Computed values

When LaThRu<sub>6</sub>B<sub>4</sub> (P6/mmm) is calculated with WC, the N(E) within ~0.4 eV of E<sub>F</sub> is 0.705 states/eV per atom. We ran PBE on Zr substituting for Ca in LiCaCu4 (Cmmm) (under +0.5% of biaxial strain in the (100) plane ({11-20} on the underlying hexagonal axes), 16.7% Zr) and found that its N(E) within ~0.4 eV of E<sub>F</sub> is 0.458 states/eV per atom. We ran vdW-DF-C09 on SbGaSe<sub>2</sub>Te (C2/m) and found that its N(E) within ~0.2 eV of E<sub>F</sub> is 0.298 states/eV per atom. When the (11-20) surface of TaSiC2 (R3m) (6.4 Å film) is calculated with PBE, the mean nearest-neighbor separation is 1.894 Å, the slab thickness d between the centres of the outermost atoms is 4.885 Å and the minimum distance between any two atoms is 1.800 Å. We ran PBE+D3(BJ) on a neutral S-on-Se antisite (site 2 of 2) in SnSSe (P3m1) (24-atom cell, from the pure elements) and found that its formation energy E<sub>f</sub> is -0.26 eV. When the (100) face of D022 TiAl<sub>3</sub> (I4/mmm) (film thickness 5.7 Å) is calculated with PBEsol, the work function Φ is 4.42 eV. When Ba<sub>4</sub>In<sub>2</sub>S<sub>5</sub>Te<sub>2</sub> (P4/mbm) is calculated with PBE0@PBE, the theoretical min. direct gap is 3.589 eV. In experiments on HfO2 (P21/c), the band gap is 5.8 eV (monoclinic). We ran LDA on m-HfO<sub>2</sub> and found that its theoretical VBM–CBM gap is 4.03 eV.